Computed values

With r2SCAN+U, we obtain for zinc cobalt fluoride (ZnCo2F6) (P-31m, #162) an energy above the ground-state hull of 34 meV/atom and a density of 4.82 g/cm³.